DFT results

1. IrRhSrGe2 (space group I-4m2, #119), neutral rhodium-site vacancy, 25-atom cell: HSEsol mean density of states in a window of roughly ±0.4 eV centred on EF 0.246 states/eV per atom
2. Ir4Sc2Mg2B (space group I4/mmm, #139), substitutional nitrogen impurity at the boron site, 1 in 4: HSE06 mean density of states in a window of roughly ±0.4 eV centred on EF 0.171 states/eV per atom